First-principles data

According to r²SCAN, Ca2(BO3)Cl (P21/c, No. 14) has a gap slope with pressure of 76.8 meV/GPa, a computed gap slope with log volume of -5.16 eV, a computed least direct gap slope with log volume of -5.52 eV and a hydrostatic bulk modulus of 67.2 GPa.
At the r2SCAN+rVV10 level, C22H14N4O4 (P-1) shows a gap slope with pressure of -106 meV/GPa, a computed gap slope with log volume of 1.23 eV, a computed least direct gap slope with log volume of 1.28 eV and a hydrostatic bulk modulus of 11.6 GPa.
At the r²SCAN level, NaGdMgWO6 (P21, No. 4) shows a gap slope with pressure of 10.5 meV/GPa, a computed gap slope with log volume of -1.45 eV, a computed least direct gap slope with log volume of -1.58 eV, a log moment slope with log volume of 0.01 and a hydrostatic bulk modulus of 139 GPa.
According to r²SCAN, RbHSeO4 (P1, No. 1) has a gap slope with pressure of 53.8 meV/GPa, a computed gap slope with log volume of -1.06 eV, a computed least direct gap slope with log volume of -1.06 eV and a hydrostatic bulk modulus of 19.6 GPa.
At the r²SCAN level, Al2AsP (I-42d, No. 122) shows a gap slope with pressure of -18.4 meV/GPa, a computed gap slope with log volume of 1.53 eV, a computed least direct gap slope with log volume of 1.53 eV and a hydrostatic bulk modulus of 83.1 GPa.
According to r2SCAN+rVV10, Rb2ZnBr4 (Pnma, No. 62) has a gap slope with pressure of 34.9 meV/GPa, a computed gap slope with log volume of -0.50 eV, a computed least direct gap slope with log volume of -0.50 eV and a hydrostatic bulk modulus of 14.4 GPa.
According to r²SCAN, Sr2GeS8O28 (P21/c) has a gap slope with pressure of 40.7 meV/GPa, a computed gap slope with log volume of -0.96 eV, a computed least direct gap slope with log volume of -0.96 eV and a hydrostatic bulk modulus of 23.5 GPa.
At the r2SCAN+rVV10 level, Ag2MoO2F4 (C2/m) shows a gap slope with pressure of -41.3 meV/GPa, a computed gap slope with log volume of 1.83 eV, a computed least direct gap slope with log volume of 1.25 eV and a hydrostatic bulk modulus of 44.4 GPa.
According to r2SCAN+rVV10, SrY2Te4 (P2/m, No. 10) has a gap slope with pressure of -76.4 meV/GPa, a computed gap slope with log volume of 2.61 eV, a computed least direct gap slope with log volume of 2.61 eV and a hydrostatic bulk modulus of 34.1 GPa.
According to r2SCAN+rVV10, K6MnS4 (P63mc, No. 186) has a gap slope with pressure of 38.4 meV/GPa, a computed gap slope with log volume of -0.99 eV, a computed least direct gap slope with log volume of -0.99 eV, a log moment slope with log volume of 0.01 and a hydrostatic bulk modulus of 25.7 GPa.
According to r2SCAN+U, NiPdTeO6 (P42nm, No. 102) has a gap slope with pressure of 23.4 meV/GPa, a computed gap slope with log volume of -4.71 eV, a computed least direct gap slope with log volume of -4.71 eV, a log moment slope with log volume of 0.08 and a hydrostatic bulk modulus of 201 GPa.
According to r2SCAN+rVV10, C28H20Cl6FeN4 (P-1, No. 2) has a gap slope with pressure of -24.7 meV/GPa, a computed gap slope with log volume of 0.30 eV, a computed least direct gap slope with log volume of 0.23 eV and a hydrostatic bulk modulus of 12.3 GPa.